compound & symmetry & system & theory & result \\
\hline
tetragonal Hf$_{2}$ZrCuN & P4/mmm & - & PBEsol & density of states N(E) averaged over approximately E$_{F}$ ± 0.2 eV 0.465 states/eV per atom; arithmetic mean of the Voigt and Reuss shear moduli 92.84 GPa; polycrystalline Young's modulus (Hill) 235.1 GPa; elastic tensor component C$_{11}$ 345.3 GPa; elastic tensor component C$_{12}$ 85.25 GPa; elastic tensor component C$_{13}$ 75.55 GPa \\
cubic ZrIr$_{2}$Zn & Fm$\bar{3}$m & same cell size and shape as ZrCu$_{2}$Zn & HSE06 & density of states N(E) averaged over approximately E$_{F}$ ± 0.2 eV 0.050 states/eV per atom \\
tetragonal Cr$_{4}$Zn & I4/m & - & LDA & density of states N(E) averaged over approximately E$_{F}$ ± 0.2 eV 0.882 states/eV per atom \\
tetragonal MoPt$_{2}$Zn & P4/mmm & - & LDA (VWN) & density of states N(E) averaged over approximately E$_{F}$ ± 0.2 eV 0.567 states/eV per atom; mean carrier speed at the Fermi energy 4.605 10⁵ m/s \\
Zr2TiC3 & Immm & - & HISS & density of states N(E) averaged over approximately E$_{F}$ ± 0.2 eV 0.089 states/eV per atom \\
PdNi2AgSn2 & Cmmm & - & HSE06 & density of states N(E) averaged over approximately E$_{F}$ ± 0.2 eV 0.391 states/eV per atom; arithmetic mean of the Voigt and Reuss shear moduli 37.33 GPa; polycrystalline Young's modulus (Hill) 100.9 GPa; ν$_{H}$ 0.351; polycrystalline longitudinal sound velocity 4.302 km s⁻¹; isotropic aggregate V$_{S}$ 2.059 km s⁻¹ \\
hexagonal Sc$_{3}$Si$_{5}$ & P$\bar{6}$2m & - & PBEsol & density of states N(E) averaged over approximately E$_{F}$ ± 0.2 eV 0.386 states/eV per atom; arithmetic mean of the Voigt and Reuss shear moduli 81.12 GPa; polycrystalline Young's modulus (Hill) 194.5 GPa; elastic tensor component C$_{11}$ 216.1 GPa; elastic tensor component C$_{12}$ 59.63 GPa; elastic tensor component C$_{13}$ 59.70 GPa \\
monoclinic In$_{2}$AlP$_{3}$ & Cm & - & PBEsol & density of states N(E) averaged over approximately E$_{F}$ ± 0.2 eV 0.350 states/eV per atom \\
ScRh3 & P63/mmc & - & HSE06 & density of states N(E) averaged over approximately E$_{F}$ ± 0.2 eV 0.440 states/eV per atom; arithmetic mean of the Voigt and Reuss shear moduli 96.24 GPa; polycrystalline Young's modulus (Hill) 249.8 GPa; elastic tensor component C$_{11}$ 349.3 GPa; elastic tensor component C$_{12}$ 142.3 GPa; elastic tensor component C$_{13}$ 117.1 GPa \\
cubic Ti$_{2}$NbIn & Fm$\bar{3}$m & - & r²SCAN & density of states N(E) averaged over approximately E$_{F}$ ± 0.2 eV 0.851 states/eV per atom; mean carrier speed at the Fermi energy 3.736 10⁵ m/s; Drude ħω_p (rms average over x, y and z) 4.315 eV; ⟨ρλ⟩ (orientational average) 10.41 10⁻¹⁶ Ω m² \\
trigonal In$_{2}$GaSb$_{3}$ & P3m1 & - & PBEsol & density of states N(E) averaged over approximately E$_{F}$ ± 0.2 eV 0.043 states/eV per atom; arithmetic mean of the Voigt and Reuss shear moduli 22.68 GPa; polycrystalline Young's modulus (Hill) 58.26 GPa; elastic tensor component C$_{11}$ 78.11 GPa; elastic tensor component C$_{12}$ 29.55 GPa; elastic tensor component C$_{13}$ 25.76 GPa \\
cubic SrCa$_{3}$Rh & Pm$\bar{3}$m & - & r²SCAN & density of states N(E) averaged over approximately E$_{F}$ ± 0.2 eV 0.814 states/eV per atom; Drude ħω_p (rms average over x, y and z) 3.726 eV; ⟨ρλ⟩ (orientational average) 18.58 10⁻¹⁶ Ω m² \\
LaNi2Sn & R-3m & - & WC+SOC & density of states N(E) averaged over approximately E$_{F}$ ± 0.2 eV 0.850 states/eV per atom; mean carrier speed at the Fermi energy 3.578 10⁵ m/s \\
orthorhombic V$_{2}$Zn$_{5}$Pt & C222 & - & LDA & density of states N(E) averaged over approximately E$_{F}$ ± 0.2 eV 0.894 states/eV per atom; spin polarisation in the vicinity of the Fermi level 37.81 %; max. atomic spin moment m$_{s}$ 1.065 μB \\
orthorhombic MnPtNi$_{4}$ & Cmmm & -0.75% [100] uniaxial strain & HSE12s & density of states N(E) averaged over approximately E$_{F}$ ± 0.2 eV 0.235 states/eV per atom; spin polarisation in the vicinity of the Fermi level -27.38 %; max. atomic spin moment m$_{s}$ 4.455 μB; ΔE vs. the undeformed cell 0.221 meV per atom; uniaxial tensile stress (negative in compression) -0.601 GPa \\
monoclinic AuAsTe$_{4}$ & C2/m & +1.5% [100] uniaxial strain & WC & density of states N(E) averaged over approximately E$_{F}$ ± 0.2 eV 0.519 states/eV per atom; ΔE vs. the undeformed cell 0.652 meV per atom; uniaxial tensile stress (negative in compression) 0.547 GPa \\